1. Rb2MnCu2Te4, (110) film, about 8 Å thick (on the ordered crystal's own axes), with S for the outermost Te: DFT-HSE06 largest single-site spin moment (m_max) 3.675 μB
2. AlN in #136, Ga on the Al site, 1 in 32: evGW@r2SCAN computed widest band gap in the vicinity of the Fermi level 5.993 eV, computed electronic gap between occupied and empty levels 5.993 eV [lab value: undoped AlN (adamantine, P63mc): band gap = 6.2 eV (300 K)]
3. Pt₄SeS₃O₁₆ in #44: DFT-HSE06 computed band gap 1.61 eV
4. Nb₄Ti₂N₃ in #8, Sb on the Nb site (site 3 of 3), 1 in 12: r2SCAN+SOC DOS within ~0.4 eV of EF 0.432 states/eV per atom
5. Bi₄InSe₇ in #164, neutral native In interstitial, 36-atom cell, from the pure elements: vdW-DF3-opt2 (remark: doubtful: it includes the strain energy of another functional's geometry) defect formation enthalpy ΔHf 0.47 eV
6. Mn2Fe2Ni3 in R3m, Re substituting for Mn (next to 6 Mn and 6 Ni), 12.5% Re: DFT-r2SCAN (remark: doubtful) DOS within ~0.4 eV of EF 0.795 states/eV per atom, spin polarization P close to the Fermi level -45.24 %, total spin magnetic moment of the cell 53.38 μB, largest single-site spin moment (m_max) 3.496 μB
7. Cu₅Pd₄(110) in #139, 11.3 Å film: DFT-r2SCAN average nearest-neighbor distance 2.590 Å, slab thickness between the outermost nuclei 9.677 Å, minimum distance between any two atoms 2.569 Å
8. PtCo₃Ti₄ in #12: DFT-PBEsol DOS within ~0.4 eV of EF 1.167 states/eV per atom
9. PbO in #129, Re on the Pb site, 1 in 16: DFT (LDA) substitution energy 2.48 eV
10. ZnCuMg₄, thin (100)-oriented layer, about 13 Å thick, with In for the outermost Mg: DFT-HSE06 work function φ 4.14 eV
11. Sn₅O₆ in #14, Se on the O site (site 2 of 3), 1 in 24: r2SCAN+rVV10 substitution energy 3.39 eV
12. Zn₃NiPt in #15: DFT-r2SCAN heat of formation -0.37 eV atom⁻¹